Simulation summary

formula; space group; system; theory; result
triclinic F5ITl2; P-1; -; HSE06; theoretical single-layer band gap 3.92 eV
monoclinic CoP3Si3 (1 0 0) surface; P2_1; terminated by half a layer of Si over 2 P, Si and Si, from the bulk band edges; HSE06; ionization potential 5.7 eV